First-principles data

Within DFT-PBEsol, ordered CaZr0.5Ti0.5N2 [P4mm, tetragonal] (remark: doubtful: two programs disagree under PBEsol) is found to have a static dielectric constant κ of 49. Within PBEsol+D3(BJ), Cs3H2F [Immm, orthorhombic] ((001)-plane biaxial strain: +0.75%) is found to have a volume per atom of 27 A^3/atom. Al3PAsSb [Imm2] was studied in PET-OMat-S (machine-learned potential) (remark: without LO-TO splitting), where its highest Γ-point phonon frequency equals 392 cm-1. AuS2I [C222_1, orthorhombic] was studied in r2SCAN+D4, where its ΔH_f equals -0.2 eV atom⁻¹. FeSi [P6/mmm, hexagonal] was studied in DFT-r2SCAN (remark: doubtful), where its spin polarization ratio near the Fermi energy equals -37.96 %. Within DFT-PBEsol, TiNb2Mn3 [P4/mmm, tetragonal] (+1% axial strain along [100] at fixed cross-section) (remark: without LO-TO splitting) is found to have a highest Γ-point phonon frequency of 326 cm-1. wurtzite BP [P6_3mc, hexagonal] was studied in RPA@r2SCAN, where its ΔH_f equals -0.5 eV atom⁻¹. Experimentally, BP (cubic, F-43m) has a formation enthalpy of -29 kcal/mol, or -0.629 eV/atom (295 K, from violet phosphorus). Within optPBE-vdW, Ti3Au2NiInAl2 [Amm2, orthorhombic] is found to have a D(E) averaged from about 0.2 eV below to about 0.2 eV above E_F of 0.860 states/eV per atom. Within DFT-PBEsol, Mg3Rh2CuIn3 [P-62m] is found to have a ΔH_f of -0.3 eV atom⁻¹. Ba2Mg2O2SeTe [P3m1, trigonal] was studied in SevenNet-0 (machine-learned potential), where its ΔH_f equals -2.0 eV atom⁻¹. Within SG4, ordered AgScS0.5Se1.5 [C2, monoclinic] is found to have an electron effective mass of 1.05 mₑ. Within DFT-PBEsol, Ca5B3O9F [Cm, monoclinic] (uniaxial [010] strain of -0.75%) is found to have a total energy per atom referenced to zero strain of 0.274 meV/atom and a σ (uniaxial, tension positive) of -0.939 GPa.